r2SCAN ΔSCF on r2SCAN+rVV10 geometries gives a surface Hf atom (bonded to 7 O, and to F of the adsorbate; 3.8 Å below the adsorbate-free surface's top heavy atom) beside intact adsorbed BF3 on F/a-HfO2 at 6.7 F atoms nm⁻² (at a coverage of 0.84/nm²) (remark: its lab check passed, but had no case like this; one small patch, and a learned potential made the glass; the surface is metastable, as it has a lower form; its calibration, in a metal, may not carry over; less sure for a transition metal in a compound) an EB(Hf 4f7/2) (adsorbate-free surface E_vac = 0, calibrated to one experimental line) of 22.58 eV.